Computed values

formula  space group  system  method  remark  result
the gas-phase ion-pair formation e⁻ + [MgBr2]2 → MgBr2⁺ + MgBr2⁻ + e⁻  -  -  ωB97M-V//ωB97X-D3(BJ)  not checked against measurements  thermochemical threshold E_th(0 K) 10.93 eV
clean W(110) surface  -  reaction Si(OH)(OtBu)3 → C12H27O4Si* + H* (by C-H scission; Si(OH)(OtBu)3 = tris(tert-butoxy)(hydroxy)silane), 1.13 nm² of surface per supercell  r2SCAN+rVV10  not checked against measurements  reaction energy from the separated reactants to the adsorbed products -2.70 eV
diamond cubic Si  Fd-3m  nitrogen at a substitutional site (N(Si)), off-centre N configuration, q = -1, n_def = 1 × 10^20 cm^-3, phonon–electron scattering omitted  r2SCAN + T-matrix and Boltzmann transport  this method missed its lab check on dopants that give free carriers  lattice thermal conductivity κ_L at 200 K 101 W m⁻¹ K⁻¹; lattice thermal conductivity κ_L at 400 K 56.1 W m⁻¹ K⁻¹; lattice thermal conductivity κ_L at 600 K 40.4 W m⁻¹ K⁻¹
oxygen vacancy in 1:1:2 amorphous In-Ga-Zn oxide (In:Ga:Zn cation ratio)  -  162-atom model no. 7, E_F = E_CBM, chemical potential from ½O2  DD-PBE0  a learned potential made the glass; not checked against measurements  formation energy of the energetically most favourable site, charge +2 3.29 eV; formation energy of the energetically most favourable site, charge 0 2.68 eV